Computed values

With DFT-HSE06, we obtain for LiLuTe<sub>2</sub> in No. 166 a theoretical VBM–CBM gap of 1.70 eV.

With DFT-HSE06, we obtain for Ra2SrMoO6 in Fm-3m a theoretical VBM–CBM gap of 3.47 eV.

Calculations on Cs<sub>2</sub>TlSbI<sub>6</sub> in No. 148 with DFT-r2SCAN yield a theoretical VBM–CBM gap of 1.43 eV.

With HSE06 with spin-orbit coupling, we obtain for half-Heusler LiMgBi in No. 216 a theoretical VBM–CBM gap of 0.53 eV. Experiment gives it a band gap of 0.4 eV (antifluorite type).